Computed values

| Compound | Symmetry | System | Functional | Surface energy [J/m²] |
|---|---|---|---|---|
| TiVO$_4$(110) | Pmc2$_1$ | 10.4 Å film | SevenNet-0 (machine-learned potential) | 0.42 |